First-principles data

Calculations on CdTe (F-43m) (in compression along [110], other stresses relaxed) with r2SCAN meta-GGA yield an interatomic distance of the most elongated Cd-Te neighbor pair at 0% strain in compression of 2.838 angstrom, an interatomic distance of the most elongated Cd-Te neighbor pair at 0.8% strain in compression of 2.834 angstrom, an interatomic distance of the most elongated Cd-Te neighbor pair at 2% strain in compression of 2.829 angstrom, an interatomic distance of the most elongated Cd-Te neighbor pair at 4% strain in compression of 2.821 angstrom, an interatomic distance of the most elongated Cd-Te neighbor pair at 6% strain in compression of 2.815 angstrom and an interatomic distance of the most elongated Cd-Te neighbor pair at 8% strain in compression of 2.811 angstrom.